| crystal | symmetry | case | functional | remark | result |
|---|---|---|---|---|---|
| ScSbSeTe2 | R3m | sheet, 2 layers | PBE+D3(BJ) | doubtful | density of states within about 0.2 eV of the Fermi energy 0.226 states/eV per atom |
| monoclinic Li2Ag5 | C2/m | (100)-oriented surface, 14.6 Å thick layer | DFT (PBE) | - | density of states within about 0.2 eV of the Fermi energy 0.279 states/eV per atom |
| orthorhombic copper(II) selenide (CuSe) | Pmmn | - | DFT-LDA | - | density of states within about 0.2 eV of the Fermi energy 0.447 states/eV per atom; Fermi-surface average of v_F 5.529 10⁵ m/s |
| HfWCo2Si2 | Pmc21 | (010) surface, 21.2 Å film | DFT (PBE) | - | density of states within about 0.2 eV of the Fermi energy 0.583 states/eV per atom |